{"compound": "cubic Co21Ge2B6", "space_group": "Fm-3m, no. 225", "system": "at 600 K", "method": "DFT (r2SCAN)", "remark": "metallic, and in good metals electrons carry most of the heat; the lattice part leaves out scattering by electrons, so may be too high", "lattice contribution to the thermal conductivity [W/(m·K)]": 2.8, "lattice contribution to thermal conductivity in the isotopically pure limit [W/(m·K)]": 2.8, "lattice thermal conductivity including grain-boundary scattering (100 nm grains) [W/(m·K)]": 2.4, "phonon thermal diffusivity D_ph [mm²/s]": 0.69, "volumetric heat capacity at constant volume [MJ/(m³ K)]": 4.10, "heat-capacity-weighted relative anharmonic linewidth (% of phonon frequency)": 2.7}